Calculated properties

At the DFT-HSE06 level, NaBi(CO3)2 in C2/c (remark: without LO-TO splitting) shows a top zone-centre optical mode of 1538 1/cm.
According to DFT-r2SCAN, PdZr3S6 in P31m (remark: without LO-TO splitting) has a top zone-centre optical mode of 393 1/cm.
At the DFT-r2SCAN level, α-NbO2 in I41/a (remark: without LO-TO splitting) shows a top zone-centre optical mode of 777 1/cm.
At the r2SCAN+rVV10 level, TlC2O2 in #69 (remark: without LO-TO splitting) shows a top zone-centre optical mode of 1799 1/cm.
According to r2SCAN+rVV10, PtY2Se2 in #166 (remark: without LO-TO splitting) has a top zone-centre optical mode of 214 1/cm.
According to r2SCAN+rVV10, K2CdI2F2 in I4/mmm (remark: without LO-TO splitting) has a top zone-centre optical mode of 292 1/cm.
According to DFT-r2SCAN, selenious anhydride (SeO2) in #26 (remark: without LO-TO splitting) has a top zone-centre optical mode of 957 1/cm.